Computed values

We ran transition-state theory on rev-vdW-DF2//r²SCAN+rVV10 on the reaction HfCl4 → HfCl3* + Cl* at a full inhibitor layer of aniline (bound by aniline → C6H6N* + ½ H2; 2.7 per nm²) on clean W(110) (in-plane cell area 1.48 nm², pressure of the gas 10 Pa) (remark: not checked against measurements; from a constrained structure, not a true saddle; the product can fall back, so it assumes a further step that takes 1 s; the top may be a constrained point on the way into the layer; with estimated vibrations) and found that its log10 of the net turnover frequency in s⁻¹ at 150 °C, neglecting competing reactions is -3.3, its log10 of the net turnover frequency in s⁻¹ at 250 °C, neglecting competing reactions is -5.4 and its log10 of the net turnover frequency in s⁻¹ at 350 °C, neglecting competing reactions is -6.7.
We ran HSE06-D3(BJ)//r²SCAN+rVV10 on the reaction O-H* + Hf(NMe2)4 → O-Hf(NMe2)3* + HNMe2 (Hf(NMe2)4 = tetrakis(dimethylamido)hafnium) at a full inhibitor layer of 1,2-ethanedithiol (bound by ethanedithiol + OH* → C2H5S2* + H2O; 3.3 per nm²), less one molecule per cell, on amorphous HfO<sub>2</sub> film surface with an areal OH density of 6.7/nm² (in-plane cell area 1.19 nm²) (remark: not checked against measurements; one patch of a glass that a learned potential made) and found that its E(adsorbed products) − E(separated reactants) is -1.66 eV and its net reaction energy with reactants and products at infinite separation is -1.65 eV.
We ran optB88-vdW//r²SCAN+rVV10 on the reaction Hf(NMe2)4 → C8H23HfN4* + H* (by C-H scission; Hf(NMe2)4 = tetrakis(dimethylamido)hafnium) at a full inhibitor layer of aniline (bound by aniline → C6H6N* + ½ H2; 3.3 per nm²) on clean Ru(10-10) (in-plane cell area 0.92 nm²) (remark: not checked against measurements; its electronic state is in doubt; r2SCAN+rVV10's magnetism here may be an artefact; the inhibitors move aside, over an unknown barrier) and found that its E(adsorbed products) − E(separated reactants) is -0.48 eV.
When the reaction C6H9* + H2O → BuCCH + OH* at a full inhibitor layer of 1-hexyne (bound by BuCCH → C6H9* + ½ H2; 6.1 per nm²) on clean Cu(111) (in-plane cell area 1.48 nm², pressure of the gas 10 Pa) is calculated with transition-state theory on optB88-vdW//r²SCAN+rVV10 (remark: r2SCAN+rVV10 missed its lab check on layers' densities and losses), the lg(k<sub>rev</sub>/s⁻¹), T = 250 °C is 8.3 and the log10 of the reaction probability per surface collision at 250 °C is -12.9.
We ran ωB97M-V//r²SCAN+rVV10 on HfCl4 adsorbed on a full inhibitor layer of octylphosphonic acid (bound by OctPO3H2 + OH* → PC8H18O3* + H2O; 4.1 per nm²) on amorphous SiO<sub>2</sub> film surface with an areal OH density of 4.1/nm² (in-plane cell area 1.45 nm²) (remark: not checked against measurements; one patch of a glass that a learned potential made; the slab has a lower form) and found that its energy of molecular adsorption, with negative values meaning bound is -0.55 eV.
When bis(cyclopentadienyl)nickel adsorbed on a full inhibitor layer of aniline (bound by aniline → C6H6N* + ½ H2; 4.5 per nm²), less one molecule per cell, on clean TiN(100) (in-plane cell area 1.78 nm²) is calculated with r²SCAN+rVV10, the shortest H···H distance between the molecule and an inhibitor is 2.21 Å, the h(Ni) of the precursor above the uppermost heavy atom of the unperturbed layer is 2.0 Å and the net molecular charge in the adsorbed state (Bader partitioning) is 0.00 e.